compound; system; functional; remark; result
amorphous In-Ga-Zn-O (In:Ga:Zn = 5:1:3); "O atom (bonded to 1 In and 2 Zn; to 2 In and 2 Zn without the defect; 2.87 Å from the defect) at interstitial H (charge -1; as H on metal; nearest metals Zn at 1.7 Å, Ga at 1.7 Å, Zn at 2.8 Å, Zn at 2.9 Å and Ga at 3.1 Å)"; LAK on r2SCAN geometries; "such values missed their lab check; a learned potential made the glass; usually not the lowest form at this charge; includes a lasting rearrangement of the glass"; C_Q(¹⁷O) 3.89 MHz
amorphous In-Zn oxide (In:Zn = 2:1); O atom (bonded to 2 In and 1 Zn at 1.99 to 2.15 Å), defect-free, quenched sample 1; HSE06 on r2SCAN geometries; "such values missed their lab check; a learned potential made the glass"; C_Q(¹⁷O) 5.58 MHz
amorphous In-Ga-Zn-O (In:Ga:Zn = 2:2:1); O atom (bonded to 3 In and 1 Ga at 1.88 to 2.48 Å), melt-quench model no. 5, without defects; r2SCAN; "such values missed their lab check; a learned potential made the glass"; "C_Q(¹⁷O) -3.65 MHz; asymmetry parameter η of the electric field gradient tensor 0.65"
amorphous In-Ga-Zn-O (In:Ga:Zn = 4:2:3); O atom (bonded to 2 In and 2 Zn at 2.05 to 2.14 Å), melt-quench model no. 3, without defects; r2SCAN; "such values missed their lab check; a learned potential made the glass"; "C_Q(¹⁷O) 1.52 MHz; asymmetry parameter η of the electric field gradient tensor 0.78"